Computed values

Sc6GeN5 in No. 99, non-spin-polarized / r²SCAN / formation enthalpy -1.77 eV per atom